With DD-r²SCAN + one-dimensional multiphonon theory with HSE06 coupling, we obtain for a defect pair of a vacancy on the In sublattice and a Si-for-Ga substitution in GaInO4Zn (P2/m, #10) (with an ordered cation distribution, In sublattice site surrounded by 6 O at 2.19 Å on average, net spin moment 1 μB when the charge is -1 and 0 μB when it is -2) (remark: such values missed their lab check badly, and real capture can be far faster) a direct multiphonon electron capture cross-section at 300 K, charge state -1 of 8.3e-19 cm².
Calculations on a defect pair of a H interstitial defect and a Li-for-Ga substitution in beta-Ga2O3 (Ga site surrounded by 4 O atoms averaging 1.84 Å away, m_tot(q = 0) = 1 μB, m_tot(q = -1) = 0 μB) with r²SCAN + one-dimensional multiphonon theory with HSE06 coupling (remark: the host also self-traps holes; from an extrapolated curve; near or past the s-wave limit, so it only shows fast capture; such values missed their lab check badly, and real capture can be far faster) yield a direct multiphonon-emission cross section for valence-band hole capture at 300 K, q = -1 of 1.7e-13 cm².
Calculations on a Sc-for-Ce substitution in ceria (CeO2) (Fm-3m, #225) (μ_tot(q = +1) = 2 μB, μ_tot(q = 0) = 1 μB) with DD-r²SCAN + one-dimensional multiphonon theory with HSE06 coupling (remark: the same atoms are lower as another defect; the carrier changes its orbital on the way; from an extrapolated curve; other routes probably dominate; such values missed their lab check badly, and real capture can be far faster) yield a direct multiphonon electron capture cross-section at 300 K, charge state +1 of 2.7e-20 cm².
With HSE06 + one-dimensional multiphonon theory, we obtain for a Pt-for-Sn substitution in rutile O2Sn (P42/mnm, #136) (μ_tot(q = +1) = 1 μB, μ_tot(q = 0) = 0 μB) (remark: such values missed their lab check badly, and real capture can be far faster) a direct multiphonon-emission cross section for valence-band hole capture at 300 K, q = 0 of 1.2e-14 cm², a direct multiphonon-emission cross section for valence-band hole capture at 150 K, q = 0 of 1.7e-14 cm², a direct multiphonon-emission cross section for valence-band hole capture at 450 K, q = 0 of 9.7e-15 cm², a nonradiative hole capture coefficient at 300 K, direct multiphonon emission, for a centre initially in charge state 0 of 1.2e-07 cm³/s and a thermal activation energy of σp near 300 K, hole capture by the defect in charge state 0 of -0.01 eV.
With HISS + one-dimensional multiphonon theory with HSE06 coupling, we obtain for B on Si's site next to Mg on Si's site in 4H-SiC (P63mc) (on the quasi-cubic site of Si and the quasi-cubic site of Si, net spin 2 μB at charge +1 and 3 μB at charge 0) (remark: the spin is unsure; a lower electronic state was found; the carrier changes its orbital on the way; from an extrapolated curve; such values missed their lab check badly, and real capture can be far faster) a direct multiphonon-emission cross section for valence-band hole capture at 300 K, q = 0 of 2.8e-15 cm².
Calculations on a Pt-for-Al substitution in α-Al2O3 (μ_tot(q = 0) = 1 μB, μ_tot(q = -1) = 2 μB) with HSE06 + one-dimensional multiphonon theory (remark: other routes probably dominate; depends on where the coupling is taken; such values missed their lab check badly, and real capture can be far faster) yield a direct multiphonon electron capture cross-section at 300 K, charge state 0 of 2.6e-20 cm², a direct multiphonon electron capture cross-section at 150 K, charge state 0 of 1.4e-20 cm², a direct multiphonon electron capture cross-section at 450 K, charge state 0 of 6.6e-20 cm², a direct multiphonon electron capture coefficient at 300 K for the defect in charge state 0 of 4.9e-13 cm³/s and an Eσ for electron capture near 300 K, initial charge state q = 0 of 0.05 eV.
With DD-r²SCAN + one-dimensional multiphonon theory with HSE06 coupling, we obtain for S on Si's site next to Zn on Si's site in diamond cubic Si (Fd-3m) (net spin 1 μB at charge +1 and 0 μB at charge 0) (remark: the carrier changes its orbital on the way; from an extrapolated curve; such values missed their lab check badly, and real capture can be far faster) a direct multiphonon-emission cross section for valence-band hole capture at 300 K, q = 0 of 1.6e-14 cm².
With DD-r²SCAN + one-dimensional multiphonon theory with HSE06 coupling, we obtain for a defect pair of a H interstitial defect and Ge on a lattice site in cubic diamond (C) (spin state with total moment 1 μB for defect charge 0 and 0 μB for defect charge -1, metastable form of the defect at charge 0) (remark: the pair isn't bound at some charges; other routes probably dominate; such values missed their lab check badly, and real capture can be far faster) a direct multiphonon electron capture cross-section at 300 K, charge state 0 of 2e-24 cm².
Calculations on a Sr-for-Hf substitution in ordered Hf0.5Zr0.5O2 (Pc, #7) (μ_tot(q = +1) = 1 μB, μ_tot(q = 0) = 0 μB) with HSE06 + one-dimensional multiphonon theory (remark: the same atoms are lower as another defect; the host also self-traps holes; from an extrapolated curve; such values missed their lab check badly, and real capture can be far faster) yield a direct multiphonon-emission cross section for valence-band hole capture at 300 K, q = 0 of 3.4e-15 cm², a direct multiphonon-emission cross section for valence-band hole capture at 150 K, q = 0 of 3.2e-15 cm², a direct multiphonon-emission cross section for valence-band hole capture at 450 K, q = 0 of 3.5e-15 cm², a nonradiative hole capture coefficient at 300 K, direct multiphonon emission, for a centre initially in charge state 0 of 2.5e-08 cm³/s and a thermal activation energy of σp near 300 K, hole capture by the defect in charge state 0 of 0.00 eV.
Calculations on a defect pair of the N self-interstitial and an In-for-Ga substitution in alpha-GaN (μ_tot(q = 0) = 1 μB, μ_tot(q = -1) = 0 μB) with HSE06 + one-dimensional multiphonon theory (remark: the pair isn't bound at some charges; other routes probably dominate; such values missed their lab check badly, and real capture can be far faster) yield a direct multiphonon-emission cross section for valence-band hole capture at 300 K, q = -1 of 4.5e-24 cm², a direct multiphonon-emission cross section for valence-band hole capture at 450 K, q = -1 of 4.4e-23 cm², a nonradiative hole capture coefficient at 300 K, direct multiphonon emission, for a centre initially in charge state -1 of 4.6e-17 cm³/s and a thermal activation energy of σp near 300 K, hole capture by the defect in charge state -1 of 0.12 eV.
With DD-r²SCAN + one-dimensional multiphonon theory with HSE06 coupling, we obtain for a defect pair of a C-for-Si substitution and a C-for-Si substitution in β-N4Si3 (spin state with total moment 1 μB for defect charge +1 and 0 μB for defect charge 0, metastable form of the defect at charge 0) (remark: the pair isn't bound at some charges; from an extrapolated curve; such values missed their lab check badly, and real capture can be far faster) a direct multiphonon-emission cross section for valence-band hole capture at 300 K, q = 0 of 2.7e-16 cm².
With DD-r²SCAN + one-dimensional multiphonon theory with HSE06 coupling, we obtain for interstitial F in alpha-quartz SiO2 (P3221) (net spin 0 μB at charge +1 and 1 μB at charge 0, in a metastable form at charge +1) (remark: the same atoms are lower as another defect; one vibration describes it poorly; from an extrapolated curve; other routes probably dominate; such values missed their lab check badly, and real capture can be far faster) a direct multiphonon electron capture cross-section at 300 K, charge state +1 of 4.1e-17 cm².